{"compound": "rhombohedral CoFe2Mn", "space_group": "R-3m", "method": "PET-OMat-S (machine-learned potential)", "remark": "without LO-TO splitting", "highest Γ-point phonon frequency [cm⁻¹]": 270}
{"compound": "rhombohedral AlBN2", "space_group": "R3m", "method": "PBEsol", "V/N [Å3/atom]": 8}
{"compound": "orthorhombic GeO4Sn", "space_group": "Pnc2", "system": "-1.5% biaxial strain in the (001) plane", "method": "PBEsol", "E_strained − E_unstrained [meV atom⁻¹]": 5.857, "average in-plane stress (tensile positive) [GPa]": -5.589}
{"compound": "cubic SrTl", "space_group": "Pm-3m", "system": "on the lattice of SrHg", "method": "PBEsol", "density of states within about 0.2 eV of the Fermi energy [states/eV per atom]": 0.536, "⟨v_F⟩ [10⁵ m/s]": 7.850}
{"compound": "orthorhombic Al2BrClSe2", "space_group": "Pmm2", "method": "LDA", "hole effective mass (harmonic mean over directions) [mₑ]": 0.454}
{"compound": "ScInGa2O6", "space_group": "R3", "system": "+2.4% biaxial strain in the (0001) plane", "method": "PBE", "ε_zz (z normal to the (0001) plane) [%]": -1.982}
{"compound": "α-cristobalite O2Si", "system": "+1.2% uniaxial strain along [100]", "method": "r²SCAN", "hole effective mass (harmonic mean over directions) [mₑ]": 1.825, "E_strained − E_unstrained [meV atom⁻¹]": 0.094, "applied uniaxial stress (σ > 0 for tension) [GPa]": 0.660}
{"compound": "tetragonal AlGaMgSe4", "space_group": "I-4", "system": "at 2 GPa", "method": "r²SCAN", "lattice constant a [Å]": 5.663, "c [Å]": 10.66, "ρ_calc [g/cm^3]": 4.243, "average nearest-neighbor distance [Å]": 2.410, "min. Ga–1NN distance [Å]": 2.405, "maximum distance from Ga to its first-shell neighbors [Å]": 2.405}
{"compound": "orthorhombic Si8TaTi3", "space_group": "Pmm2", "method": "r²SCAN", "density of states within about 0.4 eV of the Fermi energy [states/eV per atom]": 0.301}
{"compound": "monoclinic BN2Sc", "space_group": "Cm", "method": "PBE", "hole effective mass (harmonic mean over directions) [mₑ]": 1.069}
{"compound": "Ti3VSi8", "space_group": "Amm2", "method": "SCAN", "density of states within about 0.4 eV of the Fermi energy [states/eV per atom]": 0.336}
{"compound": "hexagonal MnTe2Zr6", "space_group": "P-62m", "method": "LDA", "remark": "doubtful", "maximum local spin moment [μB]": 0.461}
{"compound": "monoclinic Co5Ru", "space_group": "P2/m", "system": "+1% uniaxial strain along [010]", "method": "r²SCAN", "net magnetization [Bohr magnetons per atom]": 1.7}
{"compound": "cubic Al4As3Sb", "space_group": "P-43m", "system": "-1.5% uniaxial strain along [001]", "method": "PBEsol+D3(BJ)", "hole effective mass (harmonic mean over directions) [mₑ]": 0.206, "E_strained − E_unstrained [meV atom⁻¹]": 1.079, "applied uniaxial stress (σ > 0 for tension) [GPa]": -0.937}
{"compound": "tetragonal AgCoCu6", "space_group": "P4/mmm", "system": "-3% biaxial strain in the (001) plane", "method": "PBE", "net magnetization [Bohr magnetons per atom]": 0.1}
{"compound": "Li2Zn", "space_group": "I4/mmm", "method": "r²SCAN", "density of states within about 0.2 eV of the Fermi energy [states/eV per atom]": 0.364, "⟨v_F⟩ [10⁵ m/s]": 8.398}
{"compound": "orthorhombic HfSi8Ti3", "space_group": "Amm2", "method": "PET-OMAD-S (machine-learned potential)", "V/N [Å3/atom]": 14}
{"compound": "SnPbO2", "space_group": "P4/nmm", "method": "rev-vdW-DF2", "V/N [Å3/atom]": 19}
{"compound": "C15 Al2Sc", "method": "PBE", "V/N [Å3/atom]": 18}
{"compound": "CdI2-type Se2Sn", "method": "r²SCAN+rVV10", "bulk modulus [GPa]": 32}
{"compound": "orthorhombic AlB3N4", "space_group": "Imm2", "method": "r²SCAN+D3(BJ)", "V/N [Å3/atom]": 10}
{"compound": "hexagonal AgMnO2", "space_group": "P6_3/mmc", "method": "PBE", "density of states within about 0.2 eV of the Fermi energy [states/eV per atom]": 0.455, "spin polarization around the Fermi energy [%]": 89.86, "maximum local spin moment [μB]": 3.324}
{"compound": "Fe3CoB4", "space_group": "Imm2", "system": "+0.5% uniaxial strain along [100]", "method": "PBE", "net magnetization [Bohr magnetons per atom]": 0.5}
{"compound": "tetragonal InN2Sc", "space_group": "P4/nmm", "method": "WC", "remark": "doubtful: it includes the strain energy of another functional's geometry", "formation enthalpy [eV atom⁻¹]": -0.9}